Within PBEsol, the antipolar Pbca phase of Hf₀.₅Zr₀.₅O₂ with La substituted on 12.5% of the cation sites and 3.12% of the O sites vacant for charge compensation (clamped to the polar phase's (111) plane at +2% biaxial strain, in its own lowest orientation, one quasi-random Hf14Zr14La4O62 cell) (remark: not checked against measurements; the polar phase is strongly distorted) is found to have an energy difference from the polar Pca2_1 film, E − E_film(Pca2_1) of 0.5 meV per formula unit.
The Cu_Zn-Liᵢ associate in zincite (ZnO) (charge 0, Cs symmetry, local vibrational mode: the highest of 7, mostly of atoms other than the defect's Li) was studied in RPBE at r2SCAN's lattice (remark: its lab check passed, but had no case like this), where its harmonic vibrational wavenumber equals 651 1/cm.